DFT results

Within HSE06-D3(BJ)//r2SCAN+rVV10, the etch step (*Ge)(*GeH)(*Si)Si(OH) + HF(g) + H2O(g) → (*Ge)(*GeH)SiF(OH) + *SiH + H2O(g) (HF breaking the Si-Si back bond, with H2O as the proton's relay) on Si0.5Ge0.5(100) fully covered by OH–Si–Ge–H dimers, with the adsorbates on alternating sides of the row (Si site with initial bond lengths Si–O 1.66 Å, Si–Si 2.36 Å, Si–Ge 2.40 and 2.47 Å, cleavage of the 2.36 Å bond, 1.22 nm² surface cell) (remark: its k-points omit Γ, so the gap may be too wide; one random arrangement of the alloy; other bonds change too) is found to have a computed gap between the highest occupied and lowest unoccupied levels of the thin slab, surface states included, after the step and loss of any gaseous product of 2.07 eV, a highest occupied energy level of the slab relative to vacuum after the reaction step and removal of any gaseous product of -5.12 eV and a slab LUMO energy vs. vacuum after reaction, with any gas-phase product removed of -3.05 eV.
The etch step (*N)2SiF2 + HF(g) + NH3(g) → (*N)SiF3 + *NH + NH3(g) (HF breaking the Si-N back bond, with NH3 as the proton's relay; once the site has reacted with 1 HF) on a-Si3N4 with coverages of 4.3 nm⁻² for F and 4.3 nm⁻² for NH (1.16 nm² slab cell, reaction at the Si with starting bonds of 1.58 and 1.58 Å to F and 1.72 and 1.74 Å to N, of which the 1.72 Å one is cleaved) was studied in r2SCAN+rVV10 (remark: one patch of a glass that a learned potential made; one site of one small amorphous model; the surface is metastable, as it has a lower form), where its computed electronic band gap of the thin slab prior to the step, with surface states included equals 4.18 eV.
Within HSE06-D3(BJ)//r2SCAN+rVV10, the etch step (*Si)2(*SiH)SiH + HCl(g) → (*Si)2SiHCl + *SiH2 (HCl breaking the Si-Si dimer bond; doped with P; P in place of a subsurface Si, two bonds from the site) on Si(100)-(2×1):H with one H per dimer atom (supercell cross-section 1.18 nm²) (remark: a state is metallic, and so sensitive to the k-mesh; for very heavy doping, and the dopant's effect is uncertain by about 0.1 eV; its electronic state is in doubt; its k-points omit Γ, so the gap may be too wide) is found to have a computed electronic band gap of the product-adsorbed thin slab, with surface states included of 0.04 eV.
Within HSE06-D3(BJ)//r2SCAN+rVV10, the etch step *AlF + HF(g) → *AlF-F + H (on 1 O) (HF splitting its H-F bond) on a-Al2O3 with 7.2 F atoms/nm² (at a site with one Al that starts bonded to F at 1.78, O at 1.80, O at 1.88, O at 1.88 and O at 1.88 Å, 1.11 nm² cell) (remark: one patch of a glass that a learned potential made; one site of one small amorphous model; the surface is metastable, as it has a lower form) is found to have a computed electronic band gap of the thin slab prior to the step, with surface states included of 5.53 eV, a position of the slab's highest filled level prior to reaction, with the vacuum level set to zero of -9.28 eV, a pre-reaction lowest unoccupied energy level of the slab with respect to vacuum of -3.74 eV and a computed band gap of the thin slab at the transition state, including surface states of 5.55 eV.
Within HSE06-D3(BJ)//r2SCAN+rVV10, the etch step (*C)3SiH + HF(g) → (*C)2SiHF + *CH (HF breaking the Si-C back bond) on 4H-SiC(0001), with one H on each top Si atom (0.98 nm² cell) (remark: on the hexagonally stacked one of this polytype's two terraces) is found to have a computed electronic band gap of the thin slab prior to the step, with surface states included of 3.44 eV, a position of the slab's highest filled level prior to reaction, with the vacuum level set to zero of -6.51 eV, a pre-reaction lowest unoccupied energy level of the slab with respect to vacuum of -3.07 eV, a computed band gap of the thin slab at the transition state, including surface states of 3.39 eV and a computed electronic band gap of the product-adsorbed thin slab, with surface states included of 3.39 eV.
The etch step (*O)SiF3 + MeOH(g) → *OH + SiF3(OCH3)(g) (MeOH breaking the last Si-O back bond; once the site has reacted with 2 HF) on α-cristobalite SiO2 cut along the (101) plane and hydroxylated to 4.9 Q³ Si–OH groups per nm² (supercell cross-section 1.63 nm²) was studied in r2SCAN+rVV10, where its computed electronic band gap of the thin slab prior to the step, with surface states included equals 6.63 eV and its computed gap between the highest occupied and lowest unoccupied levels of the thin slab, surface states included, after the step and loss of any gaseous product equals 6.49 eV.
The etch step (*NH)2(*O)Si(OH) + HF(g) + NH3(g) → (*NH)(*O)SiF(OH) + *NH2 + NH3(g) (HF breaking the Si-N back bond, with NH3 as the proton's relay) on amorphous Si2N2O with surface concentrations [NH2] = 1.7 nm⁻², [OH] = 3.4 nm⁻² and [NH] = 3.4 nm⁻² (1.18 nm² slab cell, reaction at the Si with starting bonds of 1.62 and 1.66 Å to O and 1.70 and 1.73 Å to N, of which the 1.73 Å one is cleaved) was studied in HSE06-D3(BJ)//r2SCAN+rVV10 (remark: its edge-sharing tetrahedra may be unusually reactive; one patch of a glass that a learned potential made; one site of one small amorphous model; the surface is metastable, as it has a lower form), where its computed gap between the highest occupied and lowest unoccupied levels of the thin slab, surface states included, after the step and loss of any gaseous product equals 5.11 eV, its highest occupied energy level of the slab relative to vacuum after the reaction step and removal of any gaseous product equals -6.21 eV and its slab LUMO energy vs. vacuum after reaction, with any gas-phase product removed equals -1.09 eV.
The etch step CH2F2(g) → CH2F (on 1 Mg and 1 O) + F (on 1 Mg) (CH2F2 breaking its C-F bond) on bare MgO(100) slab (supercell cross-section 1.41 nm²) was studied in r2SCAN+rVV10, where its computed electronic band gap of the thin slab prior to the step, with surface states included equals 4.07 eV, its computed band gap of the thin slab at the transition state, including surface states equals 2.49 eV and its computed electronic band gap of the product-adsorbed thin slab, with surface states included equals 4.12 eV.
The reaction N-AlMe(OiPr)* + NH2 → N-AlMe(OCMe2)* + NH3 (hydrogen abstraction by a radical; following N-H* + AlMe2(OiPr) → N-AlMe(OiPr)* + CH4; the grafted Al is bonded to one N and one NH2 of the surface) on AlN(10-10) terminated by Al–NH2 and N–H groups (one per surface Al and N, respectively) (slab area 0.93 nm² per cell) was studied in HSE06-D3(BJ)//r2SCAN+rVV10, where its computed thin-slab band gap with surface states for the starting surface equals 4.92 eV, its ε_HOMO of the starting slab relative to the vacuum level equals -5.89 eV, its lowest unoccupied energy level of the starting slab with respect to vacuum equals -0.97 eV, its computed E_gap (thin slab, incl. surface states, after reaction, any gas product removed) equals 2.83 eV, its highest occupied level of the slab relative to the vacuum level after the reaction and removal of any gaseous product equals -3.98 eV and its E_LUMO of the reacted slab vs. vacuum (any gas-phase product removed) equals -1.15 eV.
Within HSE06-D3(BJ)//r2SCAN+rVV10, the etch step HF(g) → F (on 1 Mo) + H (on 2 Mo) (HF splitting its H-F bond, starting over Mo and S) on monolayer MoS2, with one top S in 16 missing (supercell cross-section 1.40 nm²) (remark: its k-points omit Γ, so the gap may be too wide) is found to have a computed electronic band gap of the thin slab prior to the step, with surface states included of 1.68 eV, a position of the slab's highest filled level prior to reaction, with the vacuum level set to zero of -6.28 eV, a pre-reaction lowest unoccupied energy level of the slab with respect to vacuum of -4.60 eV, a computed band gap of the thin slab at the transition state, including surface states of 1.80 eV and a computed electronic band gap of the product-adsorbed thin slab, with surface states included of 1.84 eV.
Within HSE06-D3(BJ)//r2SCAN+rVV10, the etch step (*Ge)2(*GeH)GeH + HBr(g) → (*Ge)2GeHBr + *GeH2 (HBr breaking the Ge-Ge dimer bond) on Ge(100)-(2×1), with one H on each dimer atom (1.28 nm² cell) (remark: its k-points omit Γ, so the gap may be too wide) is found to have a computed electronic band gap of the thin slab prior to the step, with surface states included of 1.74 eV, a position of the slab's highest filled level prior to reaction, with the vacuum level set to zero of -5.11 eV, a pre-reaction lowest unoccupied energy level of the slab with respect to vacuum of -3.37 eV, a computed band gap of the thin slab at the transition state, including surface states of 1.69 eV and a computed electronic band gap of the product-adsorbed thin slab, with surface states included of 1.85 eV.
Within HSE06-D3(BJ)//r2SCAN+rVV10, a neutral Ga atom on Al's site in H-covered AlN(0001)-2×2 with N adatoms (slab area 1.00 nm² per cell) (remark: its k-points omit Γ, so the gap may be too wide) is found to have a computed gap of the thin slab with its surface states (with Ga in the third atomic layer) of 5.00 eV, a highest occupied level of the slab (with Ga in the third atomic layer, relative to vacuum) of -6.88 eV, a lowest unoccupied level of the slab (with Ga in the third atomic layer, relative to vacuum) of -1.88 eV, a computed gap of the thin slab with its surface states (with Ga in the fifth atomic layer) of 5.09 eV, a highest occupied level of the slab (with Ga in the fifth atomic layer, relative to vacuum) of -6.88 eV and a lowest unoccupied level of the slab (with Ga in the fifth atomic layer, relative to vacuum) of -1.79 eV.
Within HSE06-D3(BJ)//r2SCAN+rVV10, the reaction HfCl3* → HfCl2* + Cl* (further dissociation; following HfCl4 → HfCl3* + Cl*; the grafted Hf is bonded to three O of the surface) on bare amorphous InGaZnO4 (1.16 nm² cell) (remark: one patch of a glass that a learned potential made) is found to have a computed thin-slab band gap with surface states for the starting surface of 2.94 eV, an ε_HOMO of the starting slab relative to the vacuum level of -8.36 eV and a lowest unoccupied energy level of the starting slab with respect to vacuum of -5.41 eV.